Simulation summary

crystal  space group  method  remark  calculated difference between the direct and fundamental G0W0 band gaps without excitonic effects [eV]
K2NiF4-type Ba2ZrO4  -  G0W0 from r2SCAN  -  0.18
Ba3Mo2O9  R-3c  G0W0 from r2SCAN  -  0.04
rutile GeO2  -  G0W0 from r2SCAN  -  0.00
B1 BaO  -  G0W0 from r2SCAN  -  0.00
zinc-blende BeO  -  G0W0 from r2SCAN  -  0.95
Rb2BaCl6  P-1  G0W0 from r2SCAN  -  0.00
BaAl2Sb2O7  R32  G0W0 from r2SCAN  -  0.25
YAlSe3  Pm  G0W0 from r2SCAN  -  0.06
AlGeO3  P-31m  G0W0 from r2SCAN  -  0.00
Zn3Al2SeS5  R3  G0W0 from r2SCAN  -  0.03
Ca2Sn3O8  C2/m  G0W0 from r2SCAN  -  0.29
ErZnAsO  P4/nmm  G0W0 from r2SCAN  4f levels left out  0.00